DFT results

r2SCAN+rVV10 gives the band of the symmetric C-H stretch of CH2 bonded to C and N (the lower in wavenumber of 2 such; one mode per cell) at the reacting site after the step O-H* + Hf(NEtMe)4 → O-Hf(NEtMe)3* + HNEtMe on α-cristobalite SiO2(101) with 4.9 single silanols per nm² (1.6 nm² cell) (remark: not checked against measurements; the product may have lower forms) an IR intensity per cell from the dynamic dipole normal to the surface of 16 km/mol.
LAK on r2SCAN geometries gives an O atom (bonded to 2 Ga and 1 Zn; 3.76 Å from the defect) at an O vacancy holding one H (charge -1; as H on metal; the missing O was bonded to 3 Ga; nearest metals Ga at 1.5 Å, Ga at 1.7 Å, Ga at 1.9 Å, Ga at 3.3 Å and Ga at 3.5 Å) in a-Ga-Zn-O (cation ratio Ga:Zn = 5:1) (remark: such values missed their lab check; a learned potential made the glass; metals trap two of the electrons, and in HSE06 such forms are almost never as stable as charge +1) a ¹⁷O NMR quadrupolar coupling parameter C_Q of 4.83 MHz.
HSE06 (partly with r2SCAN force constants) + T-matrix and Boltzmann transport gives the O interstitial in beta-Si3N4 (neutral, 1e20 defects/cm³, averaged over directions) (remark: the same calculation in r2SCAN missed its lab check; this method makes the pure crystal's conductivity far too high) a LTC at room temperature with a 20 nm boundary MFP of 20.6 W/m·K, a LTC at room temperature with a 100 nm boundary MFP of 44.8 W/m·K and a LTC at room temperature with a 1000 nm boundary MFP of 87.7 W/m·K.
rev-vdW-DF2//PBE0-D3(BJ) gives the gas-phase reaction Al(CH3CH(CH2)CH3)I2 → AlI2 + CH3CH(CH2)CH3 (remark: not checked against measurements) a reaction enthalpy at 298 K of 293.6 kJ mol⁻¹.
DFT (r2SCAN) predicts that antipolar orthorhombic (Pbca) HfO2 with Zr on 75% of the cation sites, with the dopants filling adjacent cation planes in turn, normal to the polar phase's c axis (stress-free, Zr24Hf8O64 cell) has a shortest pseudocubic lattice parameter of 5.035 Å, a length of the middle pseudocubic axis of 5.089 Å and a length of the longest pseudocubic cell edge of 5.259 Å.
rev-vdW-DF2 on r2SCAN+rVV10 geometries predicts that one HCl molecule in non-crystalline silicon oxycarbide containing 9 atom % C but no H (simulation cell Si42C10O64) (at one cell's bottleneck, in a ring of 9 Si and 9 O atoms, centred 2.43 Å from the nearest atom of the undisturbed glass, closest contact H to O 2.16 Å) (remark: not checked against measurements; the glass is a bond-switching model; for the intact gas, which may also react with the glass; the top is approximate, as no saddle converged) has an activation energy for permeation, from the gas phase to the top of the easiest path through the glass of 0.75 eV and a diffusion activation energy ED (maximum along the most favourable pathway through the glass, measured from the most stable site) of 1.26 eV.
ωB97X-D3(BJ) gives gaseous SiF2I⁺ (singlet, cation of: difluoroiodosilyl radical) an ω_1 (harmonic, 6 modes in ascending order) of 183 cm^-1, an ω_2 (harmonic, 6 modes in ascending order) of 255 cm^-1, an ω_3 (harmonic, 6 modes in ascending order) of 278 cm^-1, an ω_4 (harmonic, 6 modes in ascending order) of 452 cm^-1, an ω_5 (harmonic, 6 modes in ascending order) of 996 cm^-1 and an ω_6 (harmonic, 6 modes in ascending order) of 1116 cm^-1.
r2SCAN+rVV10//rev-vdW-DF2 gives AlF2* → AlF* + F* on the Al-terminated Al3Ti(110) surface (remark: the same calculation in rev-vdW-DF2 missed its lab check) an activation energy (Ea) relative to the adsorbed reactant state of 0.69 eV.
ωB97M-V/C-PCM//B3LYP-D4 gives the aqueous cleavage of the Si-O bond of SiF3-OSiH3 (a cluster model of SiO2) by two HF (3 further explicit waters, etchant at 1 mol/L, its parts already together, an alternative to the lowest path found, associative path) (remark: this method missed its lab check) a free energy of activation ΔG_act (25 °C, max. rise from reactants or any prior minimum) of 69.6 kJ mol⁻¹.
transition-state theory on HSE06-D3(BJ)//r2SCAN+rVV10 predicts that the reaction O-H* + HfCp2Me2 → O-Hf(C5H5)2Me* + CH4 (HfCp2Me2 = bis(cyclopentadienyl)dimethylhafnium) on amorphous MoO3 with 4.1 OH per nm² (a model of molybdenum's native oxide) (1.46 nm² cell, gas at 10 Pa) (remark: r2SCAN+rVV10 missed its lab check on sticking probabilities; an upper limit; from a constrained structure, not a true saddle; one patch of a glass that a learned potential made; with estimated vibrations) has a log10 of net reaction events per site per second at 150 °C, disregarding competing reactions of -1.7, a log10 of net reaction events per site per second at 250 °C, disregarding competing reactions of -1.8, a log10 of net reaction events per site per second at 350 °C, disregarding competing reactions of -1.8 and a log10 of net reaction events per site per second at 450 °C, disregarding competing reactions of -1.8.
r2SCAN + defect scattering theory predicts that the C interstitial in TiSi (No. 62) (remark: not checked against measurements; only the initial slope, as a whole at.% may add far less; another form has nearly the same energy) has a direction-averaged residual resistivity per atomic percent in the dilute limit of 32.7 μΩ cm per at.%, a specific residual resistivity along the a axis (dilute limit) of 34.3 μΩ cm per at.%, a Δρ0,b/c in the dilute limit of 32.5 μΩ cm per at.% and a Δρ0,c per at.% in the dilute limit of 31.3 μΩ cm per at.%.
r2SCAN-D4/SMD//B3LYP-D4 gives the process HF + SiH(OH)(SiH3)2 → SiF(OH)(SiH3)2 + H2 in the aqueous phase (undissociated molecules at 1 mol/L in pure water, no explicit solvent) (remark: checked against only a few measurements; the continuum hydrates HF too weakly) a Gibbs free energy change for the reaction at 25 °C of -111.8 kJ mol⁻¹.
optB88-vdW//r2SCAN+rVV10 gives the reaction Ru(EtCp)2 → C14H17Ru* + H* (by C-H scission; Ru(EtCp)2 = bis(ethylcyclopentadienyl)ruthenium) at a full inhibitor layer of butanethiol (bound by BuSH → C4H9S* + ½ H2; 6.1 per nm²) on bare (111) face of copper (1.48 nm² cell) (remark: not checked against measurements; a surface atom is drawn up, over an unknown barrier; from a constrained structure, not a true saddle) a ΔE‡ relative to the separated reactants of 2.58 eV, an activation barrier from the adsorbed state of 3.23 eV and a shift of the transition-state energy by the inhibitor, inhibited less uninhibited surface, each at its best site of 2.41 eV.
r2SCAN+rVV10 gives the reaction Si-H* + SiCl4 → Si-SiCl3* + HCl (ligand exchange on a hydrogen-ended surface) on Si(100)-(2×1)-H with singly H-terminated dimer atoms (1.18 nm² cell) (remark: not checked against measurements) a pre-reaction adsorption energy, negative when bound of -0.29 eV, a reaction energy from separated reactants to separated products of 0.47 eV, a reaction energy excluding product desorption (separated reactants to adsorbed products) of 0.30 eV and a desorption energy of the gaseous product of 0.17 eV.
DFT (PBEsol) gives a vacancy on the Si sublattice in HfSi2 (No. 63) (remark: the same calculation in r2SCAN missed its lab check on diffusion in compounds) a defect formation energy plus migration barrier along the c axis, stoichiometric crystal at 300 °C of 1.17 eV.
optB88-vdW//rev-vdW-DF2 predicts that the β-Mo2N(001) surface reaction Mo(NH)Br(ad) + H(ad) → Mo(NH)(ad) + HBr(ad) (Mo/N termination) (remark: the same calculation in rev-vdW-DF2 missed its lab check; probably too high; only an estimate, as no saddle converged; the top lies below the separated reactants or products) has an activation energy relative to the separately adsorbed reactants of 2.78 eV.
scalar-relativistic MP2 predicts that a single gas-phase pair of neutral B and O atoms (lowest electronic state found, head-on collision, by centre-of-mass energy) (remark: not checked against measurements) has a distance of closest approach r0 at E = 1 eV of 0.879 Å, a distance of closest approach r0 at E = 3 eV of 0.858 Å, a distance of closest approach r0 at E = 10 eV of 0.801 Å, a distance of closest approach r0 at E = 30 eV of 0.701 Å, a distance of closest approach r0 at E = 100 eV of 0.539 Å and a distance of closest approach r0 at E = 300 eV of 0.3493 Å.
B2GP-PLYP-D3(BJ)//ωB97X-D3(BJ) gives the InBr2⁺ + H + 2e⁻ channel in electron ionization of gaseous InHBr2 (remark: not checked against measurements) a thermochemical onset at 0 K of 10.45 eV.
DFT (r2SCAN) gives the (111) intrinsic stacking fault in a random fcc Cu0.917Au0.083 alloy (without segregation) (remark: this method missed its lab check) a stacking fault energy (SFE) of 49.3 mJ/m².
r2SCAN-D4//ωB97X-D3(BJ) gives the gas-phase dissociation Se(OMe)2 → Se(OMe) + OCH3 (remark: not checked against measurements) a bond dissociation energy (BDE) at 0 K of 2.24 eV.
r2SCAN+rVV10 gives an unsupported 7-cation-layer HfO2 (110) slab cleaved from the cubic Fm-3m phase (bare, held to its symmetry) (remark: not checked against measurements; keeps its phase only while its symmetry is held; the k-mesh can miss a band edge) an electron affinity (EA) based on the bulk conduction band edge, averaged over the top and bottom surfaces of 1.31 eV.
DFT (PBEsol) predicts that wurtzite GaN alloyed with Er at 4.17% of the cation sites (stress-free, one quasi-random Ga46Er2N48 cell, single domain) (remark: the same calculation in r2SCAN+rVV10 missed its lab check) has a piezoelectric charge constant d33 of 3.4 pm/V, a piezoelectric charge constant d31 of -1.7 pm/V, a piezoelectric charge constant d15 of -3.5 pm/V and an effective piezoelectric coefficient d33,f of a clamped film along c of 2.42 pm/V.
DD-r2SCAN gives C on N's site next to a vacancy of Al in wurtzite AlN (P63mc) (in its lowest form at each charge) (remark: the pair may not be bound; not checked against measurements) a V_rel (q = -3, EF = VBM) of 9.6 Å³, a relaxation volume for q = -3, EF at the CBM of -11.5 Å³, a biaxial strain coefficient of the formation energy ((001) plane, tensile strain positive) in charge state -3, Fermi energy at the valence-band maximum of -569 meV/%, a rate of change of the formation energy with uniaxial-stress tensile strain along [100], q = -3, Fermi energy at the valence band edge, lowest value over orientations of -235 meV/% and an upper limit over orientations of the formation energy vs. tensile strain slope, uniaxial stress along [100], charge -3, Fermi energy at the valence band edge of -186 meV/%.
r2SCAN ΔSCF on r2SCAN+rVV10 geometries predicts that a surface Ir atom (bonded to 9 Ir, and to Ru of the adsorbate; level with the adsorbate-free surface's top heavy atom) beside intact adsorbed RuCp2 on adsorbate-free Ir (111) facet (coverage 0.98 per nm²) (remark: its lab check passed, but had no case like this; partly dissociated, with a bond stretched by over 18%; at best metastable, as a reacted form is lower) has an Ir 4f7/2 core-level binding energy (CLBE, Fermi-level reference, aligned to one measured peak) of 60.39 eV, an Ir 4f7/2 CLS relative to the substrate component of -0.41 eV, an Ir 4f7/2 BE shift from the substrate line (initial-state part only) of -0.43 eV and a ΔBE_final(Ir 4f7/2) vs. substrate peak of 0.02 eV.